Simulation summary

At the r²SCAN+rVV10 level, Sr4PbSn (P21/m) shows a hole effective mass in the heaviest direction of 1.82 m₀, a vertical energy spacing from the valence band edge to the next band below of 0.28 eV, a minimum energy separation to the next conduction band for states near the CBM of 0.28 eV, a closest approach in energy of the top valence band to the next lower band around the VBM of 0.18 eV, a larger of the average electron and hole effective masses of 0.37 m₀ and a contrast between the preferred directions of electrons and holes of 49.3.
At the r2SCAN level, AgBiSCl2 (Cmcm) shows a hole effective mass in the heaviest direction of 3.42 m₀, a vertical energy spacing from the valence band edge to the next band below of 0.49 eV, a minimum energy separation to the next conduction band for states near the CBM of 0.72 eV, a closest approach in energy of the top valence band to the next lower band around the VBM of 0.39 eV, an energy separation between the CBM and the opposite-spin conduction band edge of 0.00 eV and a splitting between the spin-up and spin-down valence band maxima of 0.00 eV.